Task: estimate the rev-vdW-DF2 result for the surface step [RuO(Me-amd)]_ads → [RuO]_ads + [Me-amd]_ads on the Ru(10-11) facet (Me-amd: N,N'-dimethylacetamidinate) (remark: this method missed its lab check).
Answer: reaction barrier measured from the adsorbed reactant 0.59 eV

Q: What does rev-vdW-DF2 give for *SiI2(CH3)2 → *SiI(CH3)2 + *I over Mo(110) (remark: this method missed its lab check; it probably has a faster way to split; further bonds break past the saddle)?
A: The reaction barrier measured from the adsorbed reactant is 0.02 eV and the transition-state level on the energy profile, with the gas-phase reactant as zero is -1.48 eV.